| crystal | symmetry | functional | result |
|---|---|---|---|
| Sr2SmSbO6 | P21/c | r2SCAN | percent change of axes for 1 percent of volume (a) 0.32; percent change of axes for 1 percent of volume (b) 0.33; percent change of axes for 1 percent of volume (c) 0.33 |
| ZrSi2 | Cmcm | r2SCAN | percent change of axes for 1 percent of volume (a) 0.28; percent change of axes for 1 percent of volume (b) 0.47; percent change of axes for 1 percent of volume (c) 0.24 |
| Ag3BO3 | R-3c | r2SCAN | percent change of axes for 1 percent of volume (a) -0.27; percent change of axes for 1 percent of volume (c) 1.54 |
| BaMo2(P2O7)2 | C2/c | r2SCAN+U | percent change of axes for 1 percent of volume (a) 0.17; percent change of axes for 1 percent of volume (b) 0.41; percent change of axes for 1 percent of volume (c) 0.46 |